Simulation summary

PtIr6 (R-3m, No. 166), +1% [0001] uniaxial strain | PBE | a: 2.739 angstrom | c: 47.56 angstrom | crystallographic density Dx: 21.74 g/cm³ | mean nearest-neighbor separation: 2.728 angstrom | min. Pt–1NN distance: 2.739 angstrom | d_max from Pt to its first coordination shell: 2.823 angstrom
AuTm (Pm-3m, No. 221), lattice parameters set to TmHg values | PBE+D3+U (remark: doubtful: the average over energy may be far from the value at the Fermi level itself, and can even change the other way) | near-Fermi-level density of states (DOS, window half-width ≈ 0.2 eV): 4.121 states/eV per atom | average vF: 1.242 10⁵ m/s | spin polarization ratio near the Fermi energy: -84.53 %
Ge (Ia-3), -2% biaxial strain in the (111) plane | rev-vdW-DF2 | calculated band gap Eg: 0.00 eV
IrCoW (Imma, No. 74) | PBEsol | formation energy per atom: 0.04 eV per atom